Simulation summary

3C-SiC, Zr_C, neutral, Zr relaxed off the site, like an interstitial beside a vacancy, 1e20 defects/cm³ by HSE06 (partly with r²SCAN force constants) + T-matrix and Boltzmann transport (remark: the same calculation in r2SCAN missed its lab check; may not be converged in the phonon mesh; from a small supercell, whose images affect the defect strongly) -> k_L (T = 300 K, boundary scattering length 20 nm) 25.6 W/mK, k_L (T = 300 K, boundary scattering length 100 nm) 47.1 W/mK, k_L (T = 300 K, boundary scattering length 1000 nm) 67.4 W/mK